DFT results

compound, symmetry, method, remark, formation energy from the elements [eV per atom]
W2Nb2Si3Ge, Pmm2, MS2, -, -0.09
SnAg6Sb, "Pmm2, no. 25", DFT-LDA, doubtful: it includes the strain energy of another functional's geometry, 0.05
Al2YScAs4, "I4/mmm, no. 139", GGA-PBEsol, -, -0.73
MgCdO2, P4/mmm, rev-vdW-DF2, -, -1.67